First-principles data

## TiVSi (P4/nmm)
PBEsol results
remark: without LO-TO splitting
maximum zone-center phonon frequency (no LO-TO splitting): 414 cm⁻¹

## digallium pentatelluride (I4/m), uniaxially strained by -2.4% along [001]
r2SCAN results
remark: without LO-TO splitting
maximum zone-center phonon frequency (no LO-TO splitting): 237 cm⁻¹

## B8 magnesium telluride, +3% biaxial strain parallel to (11-20)
AM05 results
remark: without LO-TO splitting
maximum zone-center phonon frequency (no LO-TO splitting): 289 cm⁻¹

## BaMg2AgZn (I4mm)
HSE06 results
remark: without LO-TO splitting
maximum zone-center phonon frequency (no LO-TO splitting): 205 cm⁻¹

## Ni6BiSb (Cmmm)
HSE06 results
remark: doubtful: it relaxed to a cell whose proportions differ from the given one's by over 8%; without LO-TO splitting
maximum zone-center phonon frequency (no LO-TO splitting): 246 cm⁻¹

## KGaGe (P63/mmc)
PBEsol results
remark: without LO-TO splitting
maximum zone-center phonon frequency (no LO-TO splitting): 271 cm⁻¹

## Sn2NbTe2 (I4/mmm)
vdW-DF2 results
remark: without LO-TO splitting
maximum zone-center phonon frequency (no LO-TO splitting): 142 cm⁻¹

## CrIn2SbO8 (Cmmm)
r2SCAN results
remark: without LO-TO splitting
maximum zone-center phonon frequency (no LO-TO splitting): 777 cm⁻¹

## LaScPt2 (Amm2), on the lattice of LaYPt2
PET-MAD-S 1.6 (machine-learned potential) results
remark: without LO-TO splitting
maximum zone-center phonon frequency (no LO-TO splitting): 158 cm⁻¹

## MgRuIrSn (F-43m)
HSE06 results
remark: without LO-TO splitting
maximum zone-center phonon frequency (no LO-TO splitting): 312 cm⁻¹

## Ga2AlP2Sb (P3m1), under an applied pressure of 1.5 GPa
r2SCAN results
remark: without LO-TO splitting
maximum zone-center phonon frequency (no LO-TO splitting): 435 cm⁻¹

## MgScTi (P3m1), in the MgScZr lattice
PBEsol results
remark: without LO-TO splitting
maximum zone-center phonon frequency (no LO-TO splitting): 227 cm⁻¹

## tungsten triselenide (Im-3), -3% biaxial strain parallel to (001)
r2SCAN results
remark: without LO-TO splitting
maximum zone-center phonon frequency (no LO-TO splitting): 295 cm⁻¹

## K2GaAlO4 (P2/m)
PBEsol results
remark: without LO-TO splitting
maximum zone-center phonon frequency (no LO-TO splitting): 569 cm⁻¹

## Y2PdTe (R-3m)
r2SCAN results
remark: without LO-TO splitting
maximum zone-center phonon frequency (no LO-TO splitting): 161 cm⁻¹

## Pb4MgS5 (R-3m), under an applied pressure of 0.5 GPa
HISS results
remark: without LO-TO splitting
maximum zone-center phonon frequency (no LO-TO splitting): 299 cm⁻¹

## InTe (C2/m), on the lattice of InSe
MACE-MPA-0+D3(BJ) (machine-learned potential) results
remark: without LO-TO splitting
maximum zone-center phonon frequency (no LO-TO splitting): 217 cm⁻¹

## cubic Laves phase TaCr2, uniaxially strained by +1% along [111]
PET-OMAD-S (machine-learned potential) results
remark: without LO-TO splitting
maximum zone-center phonon frequency (no LO-TO splitting): 371 cm⁻¹

## LiYCl4 (C2/m)
rVV10 results
remark: without LO-TO splitting
maximum zone-center phonon frequency (no LO-TO splitting): 301 cm⁻¹

## WMo3SSe7 (P3m1), under an applied pressure of 6 GPa
r2SCAN+D3(BJ) results
remark: without LO-TO splitting
maximum zone-center phonon frequency (no LO-TO splitting): 454 cm⁻¹

## YCuSe2 (R-3m)
PET-MAD-S 1.6 (machine-learned potential) results
remark: without LO-TO splitting
maximum zone-center phonon frequency (no LO-TO splitting): 314 cm⁻¹

## CoPt5 (P-62m)
PBEsol results
remark: without LO-TO splitting
maximum zone-center phonon frequency (no LO-TO splitting): 192 cm⁻¹

## In3GaAs4 (P-4m2)
r2SCAN results
remark: without LO-TO splitting
maximum zone-center phonon frequency (no LO-TO splitting): 246 cm⁻¹

## Hf3TiO8 (C2/m), on the lattice of Hf3ZrO8
HSE06 results
remark: without LO-TO splitting
maximum zone-center phonon frequency (no LO-TO splitting): 754 cm⁻¹